trigonal LaBa (space group P3̄m1) | PET-OMat-S (machine-learned potential) | elastic constant C44: 4.82 GPa | Hill-averaged Poisson ratio: 0.315 | longitudinal acoustic velocity (polycrystalline average): 2.198 km s⁻¹ | speed of sound (shear waves, polycrystal): 1.143 km s⁻¹ | Debye characteristic temperature from elastic data: 105.0 K
rhombohedral KN₃ (space group R3̄m), shear strain of +4.5% between the [11̄00] and [112̄0] directions | HSE06+BSE | first bright exciton energy EX: 4.494 eV
Ag2CuGeS4 (space group I-4) | LDA | formation energy per atom: -0.34 eV/atom
elpasolite CuKCs₂F₆ | GW (G₀W₀@HSE06) | calculated band gap Eg: 6.61 eV
tetragonal K₂GeCl₆ (space group I4/m), shear strain of +3% between the [100] and [001] directions | HSE06 | calculated Eg (direct): 3.354 eV
LaPdZnPb2 (space group I-4m2) | HSE06 | calculated band gap Eg: 0.00 eV
rhombohedral Al₅In₂As₆Sb (space group R3m), (0001) plane strained biaxially by -0.75% | r²SCAN | lattice parameter along the a axis: 4.107 Å | cell length c: 71.72 Å | density: 4.449 g/cc | average nearest-neighbor distance: 2.499 Å | minimum distance from Sb to its nearest neighbors: 2.639 Å | maximum first-shell Sb–neighbour separation r_max: 2.698 Å
triclinic Cu₂BaGeS₃Se (space group P1), +2% biaxial (100) strain at constant perpendicular cell length | r2SCAN0 | calculated band gap Eg: 2.93 eV
tetragonal Co₄MoTi₅ (space group P4/mmm), (110) plane strained biaxially by +1.5% | r²SCAN | density of electronic states g(E) within roughly 0.2 eV on either side of the Fermi level: 1.018 states/eV per atom | strain energy per atom: 4.664 meV atom⁻¹ | average in-plane stress (tensile positive): 3.661 GPa
monoclinic Bi₆In₃CaSr₂ (space group C2/m), shear strain of +4.5% between the [001] and [010] directions | PBEsol | lowest optical phonon frequency at Γ (imaginary shown as negative): 28.36 cm-1
tetragonal AgBaNaGeSe₄ (space group I4̄) | PBEsol | conduction-band effective mass: 0.21 m_0
orthorhombic TiO₂ (space group Pmn2₁), at the lattice parameters of HfO₂ | DD-RSH-CAM+SOC | calculated band gap Eg: 4.00 eV; vs measured: unstrained TiO2 (anatase, I41/amd): band gap 3.2 eV (bulk)
tetragonal Al₄ZnSi (space group I4₁/amd) | PBEsol | formation energy per atom: 0.11 eV/atom
tetragonal Co₂Pt₅Ni (space group I4/mmm) | PET-OMat-S (machine-learned potential) | bulk modulus K: 204 GPa
hexagonal Al₂Ni₃Ca (space group P6/mmm) | LDA | density of electronic states g(E) within roughly 0.2 eV on either side of the Fermi level: 0.333 states/eV per atom
trigonal Ir₂MoSi₂ (space group P3̄m1) | PBEsol | lowest optical phonon frequency at Γ (imaginary shown as negative): 89.01 cm-1 | ρph(300 K) in the ab plane: 26.41 uOhm cm | c-axis resistivity due to electron-phonon scattering at room temperature: 34.52 uOhm cm | EPC constant λ: 0.780 | mean free path le of conduction electrons at room temperature: 3.312 nm
monoclinic Ag₂BaSiTe₃Se (space group Cm) | SevenNet-0 (machine-learned potential) | bulk modulus K: 32 GPa
tetragonal WHf₂Zr (space group P4/mmm) | PBEsol | density: 13.17 g/cc | average nearest-neighbor distance: 2.898 Å | lattice parameter along the a axis: 3.328 Å | cell length c: 7.195 Å | Hf-site bond length averaged over the 13 nearest neighbours: 3.091 Å
tetragonal InZrLu₂ (space group P4/mmm), at the lattice parameters of Sc₂ZrIn | revTPSS (remark: doubtful) | mean Fermi velocity ⟨vF⟩: 3.323 10⁵ m/s
tetragonal Sc₂AgLiS₄ (space group I4̄) | PBEsol | volume per atom: 22.7 A^3/atom
tetragonal Cd₄Au (space group I4/mmm) | r²SCAN | lowest optical phonon frequency at Γ (imaginary shown as negative): 45.59 cm-1
monoclinic SnCsFBr₂ (space group P2₁/m), at 1.5 GPa | PBEsol (remark: without LO-TO splitting) | maximum zone-center phonon frequency (no LO-TO splitting): 424 cm-1
monoclinic W₂Ta₂CN₃ (space group Pm) | HSE06 (remark: doubtful: it includes the strain energy of another functional's geometry) | formation energy per atom: -0.70 eV/atom
monoclinic Sn₃Se₄TeS (space group Cm) | vdW-DF3-opt2 | volume per atom: 26.6 A^3/atom